First-principles data

With PBEsol, we obtain for InScTe2 [Cm] a theoretical band gap Eg of 0.0 eV.
With PBEsol, we obtain for Br6K2Mo [R-3] a theoretical band gap Eg of 0.0 eV.
Calculations on O4TaY [Cmc2_1] (on the lattice of LaTaO4) with HSEsol yield a theoretical band gap Eg of 5.0 eV. In the lab, unstrained O4TaY (phase not stated) shows an optical gap of 5.1 eV (absorbance spectrum).
Calculations on AgAu4Zr [F-43m] (on the lattice of ZrAgCu4) with HSE06 yield a theoretical band gap Eg of 0.0 eV.